Calculated properties

a-InGaZnO4 cooled at a rate of 270 × 10¹² K/s, O vacancy holding one H (charge 0; as H on metal; the missing O was bonded to 2 In and 2 Zn; nearest metals Zn at 1.7 Å, Zn at 1.7 Å, In at 2.7 Å, Ga at 3.0 Å and In at 3.2 Å) by HSE06 on r2SCAN geometries (remark: not checked against measurements; a learned potential made the glass; the structure isn't a minimum in HSE06; it may ionize in a larger cell; this form is never the stable one in HSE06) => rms width of the whole ESR spectrum from In, Ga and H hyperfine coupling 636.9 mT, RMS field spread σB of the whole In, Ga and H EPR hyperfine pattern about its center of gravity (largest single-nucleus contribution excluded) 13.4 mT, PR_spin (fraction of cell, ≈170 atoms) 0.028